Formula & Symmetry & Method & Remark & Energy of formation [eV per atom] & expt. \\
\hline
PbGe & Imm2 & HSE06 hybrid DFT & doubtful: it includes the strain energy of another functional's geometry & 0.23 & - \\
HfTaNbC3 & P3m1, #156 & PET-MAD-S 1.6 (machine-learned potential) & - & -0.88 & - \\
TlPS2Se2 & C2 & vdW-DF-C09 & doubtful: it includes the strain energy of another functional's geometry & -0.22 & - \\
LuZrGe & P4/nmm, #129 & DFT-LDA & - & -0.75 & - \\
Sc4CB & P2/m, #10 & HSE06 hybrid DFT & - & -0.33 & - \\
ZrTaPd10 & C2/m, #12 & HSE06 hybrid DFT & - & -0.65 & - \\
Zr2PtH2 & I4/mmm, #139 & HSE06 hybrid DFT & - & -0.78 & - \\
ordered Sn0.25Ge0.125Si0.625 & P-42m, #111 & DFT (PBEsol) & - & 0.12 & - \\
CsCuSe & Cmcm & HSE06 hybrid DFT & - & -0.88 & - \\
ICl & P21/c & vdW-DF-cx & doubtful: it includes the strain energy of another functional's geometry & -0.47 & formation enthalpy -8.44 kcal/mol (α, 298 K) \\
BiGeTe2 & R-3m, #166 & HSE06 hybrid DFT & - & 0.00 & - \\
In3Ga2P3Sb2 & R3m, #160 & DFT-LDA & doubtful: it includes the strain energy of another functional's geometry & -0.12 & - \\
Ba3CdSn2O8 & Pm, #6 & r2SCAN+D3(BJ) & doubtful: it includes the strain energy of another functional's geometry & -2.27 & - \\
MgSc3N & Pm-3m, #221 & DFT (PBEsol) & - & -0.87 & - \\
Pb5Mg2S5Se2 & R3m, #160 & MACE-MPA-0 (machine-learned potential) & - & -0.73 & - \\
Sn2Pt2S6TeSe & Cm, #8 & r2SCAN+rVV10 & - & -0.52 & - \\
InSbS2 & P4/mmm, #123 & HSE06 hybrid DFT & - & -0.12 & - \\
BaB2SiSe6 & P1, #1 & optB86b-vdW & doubtful: it includes the strain energy of another functional's geometry & -0.66 & - \\
V3Se2 & I4/mmm, #139 & RPA@r2SCAN & doubtful: it includes the strain energy of another functional's geometry & -0.61 & - \\
TaMoSi3C5 & R3m, #160 & DFT-LDA & doubtful: it includes the strain energy of another functional's geometry & 0.14 & - \\
RbGaGeBr6 & P312, #149 & LAK & - & -1.16 & - \\
Ta3ZrC4 & Pmmm, #47 & DFT (PBEsol) & - & -0.76 & - \\
HfZrS2Te2 & P-3m1, #164 & vdW-DF3-opt1 & - & -1.26 & - \\
TiV2Ru & Immm, #71 & optB88-vdW & - & -0.37 & - \\